Computed values

Fe2Sb3Te (Pm) by r2SCAN => V/N 21 Å^3/atom
HfRuGe2 (Pbam) by r2SCAN => calculated energy band gap 0.0 eV
SrMnPdAs2 (I-4m2) by r2SCAN => plasma frequency 2.79 eV, Fermi-surface rms average of vF 4.01 ×10⁵ m/s, λ × ρ0 27.1 ×10⁻¹⁶ Ω m², ωp,min 1.58 eV, largest intraband plasma frequency 3.23 eV, figure of merit ρλ along the optimal transport axis 20.6 ×10⁻¹⁶ Ω m²
3R-CaGe2 (R-3m) by r2SCAN => T_vis of a 10 nm film 22 %, hyperbolic bandwidth 0.11 eV, average interband ε₂ between 800 and 2500 nm 2.4
HfTa4Fe5 (P4/mmm) by r2SCAN (remark: metallic, and in good metals electrons carry most of the heat) => K/μ 2.29, longitudinal elastic wave velocity (vl) 4.80 km/s, shear sound velocity 2.52 km/s, average sound velocity 2.82 km/s, ΘD 343 K, minimal lattice thermal conductivity (k_min) 0.92 W m⁻¹ K⁻¹
ScCr2C2 (Fddd) by r2SCAN => plasma frequency 2.20 eV, Fermi-surface rms average of vF 2.33 ×10⁵ m/s, λ × ρ0 26.1 ×10⁻¹⁶ Ω m², ωp,min 1.73 eV, largest intraband plasma frequency 2.67 eV, figure of merit ρλ along the optimal transport axis 19.7 ×10⁻¹⁶ Ω m²
La2ZnSnS5 (Cmc2_1) by r2SCAN => centroid of the occupied Sn 5s PDOS (E_VBM = 0) -5.15 eV, Sn 5p PDOS per atom integrated over occupied states 1.6, S 3p PDOS per atom integrated over occupied states 4.7, centroid of the occupied S 3p PDOS (E_VBM = 0) -3.05 eV
Mg2PdAu (Fm-3m) by r2SCAN => interband part of Im ε(ω) at a photon energy of 0.5 eV 28, interband part of Im ε(ω) at a photon energy of 0.75 eV 29, interband part of Im ε(ω) at a photon energy of 1 eV 22, interband part of Im ε(ω) at a photon energy of 1.25 eV 8.5, interband part of Im ε(ω) at a photon energy of 1.5 eV 4.3, interband part of Im ε(ω) at a photon energy of 2 eV 5.8